[r2SCAN0] tetragonal yttrium vanadate (YVO4) in I4_1/amd, tetragonal: computed band gap = 5.69 eV; vs experimental value: optical gap = 4.0 eV (absorption edge, approximate)
[HSE06 with spin-orbit coupling] orthorhombic silicon(IV) selenide, geometry optimized at the r²SCAN+rVV10 level: computed band gap = 2.63 eV; vs experimental value: SiSe2 (phase not stated): band gap = 2.4 eV